Simulation summary

We ran r²SCAN+rVV10//rev-vdW-DF2 on the reaction Ru(chd)* + O* → Ru(cyclo[CH2CHCHCHCHCH])* + OH* on Ru(10-15) (chd: 1,3-cyclohexadiene) (remark: the same calculation in rev-vdW-DF2 missed its lab check; the barrier may be far too high, as the path may not begin at the reactant's lowest pose) and found that its activation energy relative to the separately adsorbed reactants is 1.43 eV.